Task: estimate the r2SCAN+D3(BJ) result for Sb2SSeTe (P2_1/m) (under biaxial strain of +3% in the (010) plane).
Answer: strain normal to the (010) plane -0.792 %

Task: estimate the rVV10 result for NiCoS2 (P-4m2) (remark: not the ground state).
Answer: density of states within about 0.2 eV of the Fermi level 1.194 states/eV per atom, mean Fermi velocity 2.587 10⁵ m/s, spin polarisation near the Fermi level -6.34 %, elastic constant C11 -22.43 GPa, elastic constant C12 -80.76 GPa and elastic constant C13 20.22 GPa

Task: estimate the r2SCAN+D3(BJ)-ATM+SOC result for MgYIr2Ga2 (P-3m1) (under biaxial strain of +2% in the (0001) plane).
Answer: density of states within about 0.2 eV of the Fermi level 0.255 states/eV per atom, energy relative to the unstrained cell 12.43 meV/atom and mean in-plane stress, positive in tension 5.199 GPa

Task: estimate the optB86b-vdW result for B4AsP3 (Cm).
Answer: formation energy -0.31 eV/atom